DFT results

With r2SCAN+rVV10, we obtain for Ba3 I2 Tl1 in Immm a partial DOS of Tl 6s states at EF per eV and Tl atom of 0.012, a partial DOS of Tl 6p states at EF per eV and Tl atom of 1.19, a partial DOS of Ba 5d states at EF per eV and Ba atom of 0.60 and a partial DOS of I 5p states at EF per eV and I atom of 0.022. With DFT-r2SCAN, we obtain for Cr1 Nd1 O1 Se2 in C2/m a partial DOS of Nd 5d states at EF per eV and Nd atom of 0.014, a partial DOS of Cr 3d states at EF per eV and Cr atom of 0.18, a partial DOS of O 2p states at EF per eV and O atom of 0.002 and a partial DOS of Se 4p states at EF per eV and Se atom of 0.046. Calculations on ThTcAl in Pnma with DFT-r2SCAN yield a partial DOS of Th 6d states at EF per eV and Th atom of 0.39, a partial DOS of Th 5f states at EF per eV and Th atom of 0.13, a partial DOS of Tc 4d states at EF per eV and Tc atom of 0.42 and a partial DOS of Al 3p states at EF per eV and Al atom of 0.21. With DFT-r2SCAN, we obtain for C1 Ca2 Co2 Sn2 in C2/m a partial DOS of Ca 3d states at EF per eV and Ca atom of 0.23, a partial DOS of Co 3d states at EF per eV and Co atom of 0.55, a partial DOS of Sn 5s states at EF per eV and Sn atom of 0.023, a partial DOS of Sn 5p states at EF per eV and Sn atom of 0.31 and a partial DOS of C 2p states at EF per eV and C atom of 0.18. Calculations on Mo15 S19 in P6₃/m with DFT-r2SCAN yield a partial DOS of Mo 4d states at EF per eV and Mo atom of 0.80 and a partial DOS of S 3p states at EF per eV and S atom of 0.27. Calculations on Cu1 Ir1 Y2 in Fm-3m with DFT-r2SCAN yield a partial DOS of Y 4d states at EF per eV and Y atom of 0.60, a partial DOS of Ir 5d states at EF per eV and Ir atom of 0.37 and a partial DOS of Cu 3d states at EF per eV and Cu atom of 0.11. With DFT-r2SCAN, we obtain for Y8CoAu2 in C2/m a partial DOS of Y 4d states at EF per eV and Y atom of 0.69, a partial DOS of Co 3d states at EF per eV and Co atom of 0.27 and a partial DOS of Au 5d states at EF per eV and Au atom of 0.061. With DFT-r2SCAN, we obtain for La5Ru2Ir in I4/mcm a partial DOS of La 5d states at EF per eV and La atom of 0.81, a partial DOS of La 4f states at EF per eV and La atom of 0.079, a partial DOS of Ru 4d states at EF per eV and Ru atom of 0.39 and a partial DOS of Ir 5d states at EF per eV and Ir atom of 0.32. Calculations on VFe2Pt in P4/mmm with DFT-r2SCAN yield a partial DOS of V 3d states at EF per eV and V atom of 0.76, a partial DOS of Fe 3d states at EF per eV and Fe atom of 0.63 and a partial DOS of Pt 5d states at EF per eV and Pt atom of 0.21. Calculations on Ge2 S3 Te1 Y6 in C2/m with DFT-r2SCAN yield a partial DOS of Y 4d states at EF per eV and Y atom of 0.45, a partial DOS of Ge 4s states at EF per eV and Ge atom of 0.002, a partial DOS of Ge 4p states at EF per eV and Ge atom of 0.11, a partial DOS of Te 5s states at EF per eV and Te atom of 0.003, a partial DOS of Te 5p states at EF per eV and Te atom of 0.079 and a partial DOS of S 3p states at EF per eV and S atom of 0.046. Calculations on Ca1 Cu2 Zn2 in I4/mmm with DFT-r2SCAN yield a partial DOS of Ca 3d states at EF per eV and Ca atom of 0.54, a partial DOS of Cu 3d states at EF per eV and Cu atom of 0.082 and a partial DOS of Zn 3d states at EF per eV and Zn atom of 0.007. Calculations on As4 Nb1 Sr3 in Pnma with r2SCAN+rVV10 yield a partial DOS of Sr 4d states at EF per eV and Sr atom of 0.046, a partial DOS of Nb 4d states at EF per eV and Nb atom of 0.24, a partial DOS of As 4s states at EF per eV and As atom of 0.011 and a partial DOS of As 4p states at EF per eV and As atom of 0.097.